DFT results

crystal	symmetry	case	functional	result
LiSr2(SO4)2(OH)	P31	-	DFT (PBEsol)	calculated band gap 5.05 eV
monoclinic TlScGeS4	P2_1, No. 4	-	DFT (r2SCAN)	density 4.44 g/cm³; energy above competing phases 50 meV/atom; cohesive energy 4.17 eV/atom
GdNi3Co4O12	Im-3	-	DFT (r2SCAN)	formation energy -1.51 eV/atom
(010) orthorhombic LaPd3Si surface	Imma, No. 74	-	DFT (r2SCAN)	surface energy 1.18 J/m2
(10-14) rhombohedral CaTaN2 surface	R-3m, No. 166	-	DFT (r2SCAN)	adsorption energy of whole NH3 in r2SCAN -0.60 eV
Zn3Ge2Se4S3	C2221	-	DFT (r2SCAN)	volume 23.6 Å³/atom
rhombohedral MgHgS2	R-3m, No. 166	-	DFT (r2SCAN)	volume 24.1 Å³/atom
Ba2NdFe3O9	P-3c1	-	r2SCAN+U	shear modulus 89 GPa; Young's modulus 225 GPa
rhombohedral BaMgO2	R-3m, No. 166	-	DFT (r2SCAN)	density 5.46 g/cm³; energy above competing phases 362 meV/atom; cohesive energy 4.86 eV/atom
tetragonal RaLa2SnOS	P4/nmm, No. 129	-	r2SCAN+rVV10	surface energy of the lowest termination of the easiest face 0.39 J/m²; work function of the lowest termination of the easiest face 2.07 eV
ScWN3	I4/m	-	DFT (r2SCAN)	density 6.62 g/cm³; cohesive energy 6.30 eV/atom
orthorhombic HoOF (holmium oxyfluoride)	Pnma, No. 62	Na interstitial	the study of a defect (r2SCAN, against HSE06's band edges, with one trapped carrier's self-interaction removed)	defect's formation energy in mid-gap, under the growth that favours it 2.83 eV; mid-gap cost of interstitial Na from its element 2.83 eV
orthorhombic PtSiS	Pca2_1, No. 29	-	DFT (PBEsol)	density 8.83 g/cm³; energy above competing phases -110 meV/atom
cubic Co24Pt5	I-43m, No. 217	-	DFT (r2SCAN)	largest atomic moment 2.02 μB; magnetisation 1.61 T; size of the spin polarisation at Fermi level 71 %; lead of parallel spins over the best other order 191 meV per magnetic atom
(112) tetragonal Na5WSbSe8 surface	I-4m2, No. 119	-	r2SCAN+rVV10	surface energy 0.31 J/m2
orthorhombic Rb2TiO3 (rubidium metatitanate)	Cmce, No. 64	-	an optimally tuned hybrid (PBE-based)	tuned share of exact exchange at short range 25.4 %; spread of the Wannier function that it's tuned on 1.31 Å²
K2Sn2O3	P42/nnm	-	r2SCAN+rVV10	formation energy -1.63 eV/atom
rhombohedral Pd4GaAl4	R-3m, No. 166	-	DFT (r2SCAN)	formation energy -0.79 eV/atom
antifluorite lithium sulfide	-	-	hybrid DFT (HSE06)	calculated band gap 4.34 eV
(001) tetragonal SrCoGa6 surface	P4/mmm, No. 123	no spin	DFT (r2SCAN)	surface energy 1.03 J/m2
(0001) rhombohedral Li2Ti5B12 surface	R-3m, No. 166	-	r2SCAN+rVV10	work function 2.86 eV
Li3Sc5Co4	P4/mmm	-	DFT (r2SCAN)	calculated band gap 0.00 eV
(001) tetragonal La2Sn surface	I4/mmm, No. 139	-	r2SCAN+rVV10	work function 3.04 eV
BiGaWO6	P31c	-	DFT (r2SCAN)	bulk modulus 88 GPa